{"formula": "niobium disulfide (NbS₂)", "sg": "#12", "xc": "rSCAN", "density of states N(E) averaged over approximately EF ± 0.4 eV [states/eV per atom]": 0.508}
{"formula": "WHfSe3Te", "sg": "P3m1", "xc": "M06-SX", "density of states N(E) averaged over approximately EF ± 0.4 eV [states/eV per atom]": 0.173}
{"formula": "Fe₄Ca₂B₄ON", "sg": "#65", "xc": "LDA", "density of states N(E) averaged over approximately EF ± 0.4 eV [states/eV per atom]": 0.442, "spin polarization ratio near the Fermi energy [%]": -40.75, "largest atomic spin magnetic moment [μB]": 1.498}
{"formula": "Nb6C2ON3", "sg": "Cm", "xc": "MS-PBEl", "density of states N(E) averaged over approximately EF ± 0.4 eV [states/eV per atom]": 0.150}
{"formula": "AlRuMo₆C₄", "sg": "#187", "case": "on the lattice of Ti6RuAlC4", "xc": "r²SCAN", "density of states N(E) averaged over approximately EF ± 0.4 eV [states/eV per atom]": 0.643}
{"formula": "SnVHf", "sg": "#139", "xc": "r²SCAN", "density of states N(E) averaged over approximately EF ± 0.4 eV [states/eV per atom]": 0.623}
{"formula": "Hf4TaW3Si4", "sg": "I-42m", "case": "-1.5% biaxial strain in the (001) plane", "xc": "r²SCAN", "remark": "doubtful", "density of states N(E) averaged over approximately EF ± 0.4 eV [states/eV per atom]": 0.425}
{"formula": "V₃WTi₄C₄", "sg": "#160", "xc": "SG4", "density of states N(E) averaged over approximately EF ± 0.4 eV [states/eV per atom]": 0.849}
{"formula": "SnCdSc", "sg": "#63", "xc": "HSEsol", "density of states N(E) averaged over approximately EF ± 0.4 eV [states/eV per atom]": 0.356}
{"formula": "SnAu₂Ag₃", "sg": "#5", "xc": "PBEsol", "density of states N(E) averaged over approximately EF ± 0.4 eV [states/eV per atom]": 0.261, "highest Γ-point phonon frequency of the simulation cell [cm^-1]": 157.7, "enthalpy of mixing ΔH_mix from the R32 end members Au₅Sn and Ag₅Sn [meV atom⁻¹]": -30.84}
{"formula": "PbAl₃Hf₈", "sg": "#89", "xc": "r²SCAN", "density of states N(E) averaged over approximately EF ± 0.4 eV [states/eV per atom]": 0.830, "highest Γ-point phonon frequency of the simulation cell [cm^-1]": 384.2, "enthalpy of mixing ΔH_mix from the I4/mcm end members Hf₂Pb and Hf₂Al [meV atom⁻¹]": -24.02}
{"formula": "Zr₆MoTi₂N₃", "sg": "#12", "xc": "SOGGA11", "density of states N(E) averaged over approximately EF ± 0.4 eV [states/eV per atom]": 0.746}